Calculated properties

1. one S atom on suspended single-layer hexagonal BN containing a one-ring (six-atom) vacancy with 6 edge atoms each passivated by a single H: RPBE-D3(0) on r2SCAN+rVV10 geometries (remark: r2SCAN+rVV10 missed the one such barrier measured; bonds of the sheet break open; the atom probably desorbs more easily than it passes; partly strain, at r2SCAN+rVV10's lattice constant) barrier to pass through the sheet from where it lands 1.78 eV